First-principles data

According to hybrid DFT (HSE06), the calcium manganese plutonium oxide Ca2MnPuO6 in #148 has a calculated least direct gap of 2.37 eV.
At the hybrid DFT (HSE06) level, the iron nitride Fe3N2 in #57 shows a calculated least direct gap of 0.81 eV.
At the hybrid DFT (HSE06) level, NaGeWO5 in #15 shows a calculated least direct gap of 1.38 eV.
According to r²SCAN+rVV10, the rubidium potassium lead antimonide RbKPb2Sb2 in #156 has a calculated least direct gap of 0.71 eV and a calculated band gap with spin-orbit coupling of 0.22 eV.
At the hybrid DFT (HSE06) level, C8H4Br6 in #15 shows a calculated least direct gap of 4.12 eV and a calculated band gap with spin-orbit coupling of 4.00 eV.
At the hybrid DFT (HSE06) level, the rubidium cerium yttrium sulfide Rb3Ce2YS6 in #12 shows a calculated least direct gap of 2.97 eV.
At the hybrid DFT (HSE06) level, AmGeF7 in #4 shows a calculated least direct gap of 3.66 eV.
At the hybrid DFT (HSE06) level, the beryllium vanadium oxide BeV2O6 in #15 shows a calculated least direct gap of 4.08 eV and a calculated band gap with spin-orbit coupling of 4.08 eV.
At the GW (G₀W₀@r²SCAN) level, CdCON2H4Cl2 in #2 shows a calculated least direct gap of 6.63 eV, a quasiparticle weight at valence top of 0.80, a quasiparticle weight at conduction bottom of 0.85, a calculated band gap with spin-orbit coupling of 6.55 eV and a calculated least direct gap with spin-orbit coupling of 6.63 eV.
According to hybrid DFT (HSE06), AsI3 in R-3 has a calculated least direct gap of 2.88 eV, a calculated band gap with spin-orbit coupling of 2.45 eV and a calculated least direct gap with spin-orbit coupling of 2.63 eV. As measured, it has a band gap of 2.54 eV (single crystal, linear extrapolation to 0 K).
According to hybrid DFT (HSE06), Na3Np3GeS8 in #166 has a calculated least direct gap of 0.95 eV.
According to hybrid DFT (HSE06), the potassium protactinium tin telluride K3PaSn2Te6 in #12 has a calculated least direct gap of 1.63 eV, a calculated band gap with spin-orbit coupling of 1.42 eV and a calculated least direct gap with spin-orbit coupling of 1.47 eV.
At the r²SCAN+rVV10 level, Cs6H3ClF2 in #12 shows a calculated least direct gap of 3.63 eV.
According to hybrid DFT (HSE06), Rb2GeSe3 in #12 has a calculated least direct gap of 2.56 eV and a calculated band gap with spin-orbit coupling of 2.44 eV.
According to GW (G₀W₀@r²SCAN), the magnesium gold fluoride MgAu2F8 in #14 has a calculated least direct gap of 6.17 eV, a quasiparticle weight at valence top of 0.79, a quasiparticle weight at conduction bottom of 0.81, a calculated band gap with spin-orbit coupling of 6.01 eV and a calculated least direct gap with spin-orbit coupling of 6.04 eV.
At the hybrid DFT (HSE06) level, Cs2PtCl4 in P4/mmm shows a calculated least direct gap of 3.61 eV, a calculated band gap with spin-orbit coupling of 3.32 eV and a calculated least direct gap with spin-orbit coupling of 3.32 eV.
At the hybrid DFT (HSE06) level, LiEuBS3 in #62 shows a calculated least direct gap of 2.01 eV.
At the hybrid DFT (HSE06) level, KAlTiO4 in P31c shows a calculated least direct gap of 6.01 eV and a calculated band gap with spin-orbit coupling of 6.01 eV.
At the hybrid DFT (HSE06) level, Rb3Ta3O6(BO3)2 in #189 shows a calculated least direct gap of 4.37 eV, a calculated band gap with spin-orbit coupling of 4.14 eV and a calculated least direct gap with spin-orbit coupling of 4.35 eV.
At the hybrid DFT (HSE06) level, NASICON-type RbHf2(PO4)3 shows a calculated least direct gap of 7.09 eV, a calculated band gap with spin-orbit coupling of 7.04 eV and a calculated least direct gap with spin-orbit coupling of 7.06 eV.
At the hybrid DFT (HSE06) level, sodium triborate in #33 shows a calculated least direct gap of 8.01 eV and a calculated band gap with spin-orbit coupling of 7.97 eV.
At the hybrid DFT (HSE06) level, lithium nickel fluorosulfate in #2 shows a calculated least direct gap of 5.87 eV.
At the hybrid DFT (HSE06) level, the cesium potassium aluminum oxide CsK2AlO3 in #12 shows a calculated least direct gap of 4.51 eV and a calculated band gap with spin-orbit coupling of 4.51 eV.
According to hybrid DFT (HSE06), C2H12Br4HgN2O in #11 has a calculated least direct gap of 3.59 eV, a calculated band gap with spin-orbit coupling of 3.48 eV and a calculated least direct gap with spin-orbit coupling of 3.48 eV.
At the hybrid DFT (HSE06) level, AuSbS2 in #2 shows a calculated least direct gap of 1.89 eV, a calculated band gap with spin-orbit coupling of 1.70 eV and a calculated least direct gap with spin-orbit coupling of 1.85 eV.
At the hybrid DFT (HSE06) level, C22H22CoN4O6 in #2 shows a calculated least direct gap of 3.27 eV.
At the hybrid DFT (HSE06) level, CeBr2Cl in #11 shows a calculated least direct gap of 4.45 eV.
At the r²SCAN+rVV10 level, C24H16Cd2N14O6 in P-1 shows a calculated least direct gap of 2.14 eV.
According to hybrid DFT (HSE06), tetragonal PdO in P42/mmc has a calculated least direct gap of 0.90 eV, a calculated band gap with spin-orbit coupling of 0.84 eV and a calculated least direct gap with spin-orbit coupling of 0.84 eV. As measured, PdO (P42/mmc) has an optical gap of 0.8 eV (298 K, Kramers-Kronig analysis) and a band gap of 1.0 eV.
At the hybrid DFT (HSE06) level, the aluminum vanadium telluride AlV4Te8 in #216 shows a calculated least direct gap of 0.54 eV.
According to hybrid DFT (HSE06), the strontium manganese oxide SrMn6O11 in #36 has a calculated least direct gap of 1.65 eV.
According to hybrid DFT (HSE06), the palladium indium tantalum oxide PdInTaO6 in #102 has a calculated least direct gap of 2.61 eV, a calculated band gap with spin-orbit coupling of 2.48 eV and a calculated least direct gap with spin-orbit coupling of 2.63 eV.